Calculated properties

bond scission CH₃OH(a) → CH₃O(a) + H(a) on Mo(110) with an ethylbenzene adlayer of 1.7 molecules/nm², 1.75 nm² cell, PhEt: ethylbenzene
functional: r2SCAN+rVV10//rev-vdW-DF2
remark: the same calculation in rev-vdW-DF2 missed its lab check on clean surfaces' barriers; the search may have missed a lower arrangement of the layer; any barrier to entering the layer is left out
transition-state energy relative to the gas-phase reactant: -0.56 eV